With HSE06 hybrid DFT, we obtain for Ca/Ti co-substituted wurtzite Al0.67Sc0.33N with cation-site fractions of 8.33% Ca and 8.33% Ti (cell and ions relaxed to zero stress, single Al24Sc16Ti4Ca4N48 SQS cell) a static k value perpendicular to the c-axis at fixed strain of 10.22 and a low-frequency dielectric constant for E ∥ c, clamped cell of 14.92.
Calculations on wurtzite ZnO with Y on 12.5% of the cation sites and compensating vacancies on 6.25% of the cation sites (stress-free, one quasi-random Zn39Y6O48 cell) with HSE06 hybrid DFT (remark: not checked against measurements) yield a static k value perpendicular to the c-axis at fixed strain of 10.56 and a low-frequency dielectric constant for E ∥ c, clamped cell of 10.50.
Calculations on wurtzite-structure Zn0.67Mg0.33O with 4.17% cation-site occupancy by silicon and 4.17% charge-compensating metal-site vacancies (cell and ions relaxed to zero stress, single Zn28Mg16Si2O48 SQS cell) with r2SCAN meta-GGA (remark: not checked against measurements) yield a static k value perpendicular to the c-axis at fixed strain of 7.55 and a low-frequency dielectric constant for E ∥ c, clamped cell of 8.65.